First-principles data

formula & symmetry & method & result \\
\hline
InZnPdIr & F$\bar{4}$3m & r2SCAN & nearest neighbours (Ir–In) 2.72 Å; nearest neighbours (Pd–Zn) 2.72 Å \\
RuNi$_{4}$Y$_{2}$Ge$_{3}$ & P$\bar{4}$m2 & r2SCAN & nearest neighbours (Ni–Ge) 2.35 Å; nearest neighbours (Ni–Ru) 2.40 Å; nearest neighbours (Y–Ge) 3.05 Å \\
Cs2Ag2HgCl6 & R-3m & r²SCAN+rVV10 & nearest neighbours (Ag–Cl) 2.45 Å; nearest neighbours (Hg–Cl) 2.66 Å; nearest neighbours (Cs–Cl) 3.53 Å \\
MnFeCuGe2 & Pmma & r2SCAN & nearest neighbours (Fe–Ge) 2.38 Å; nearest neighbours (Mn–Ge) 2.49 Å; nearest neighbours (Cu–Cu) 2.54 Å \\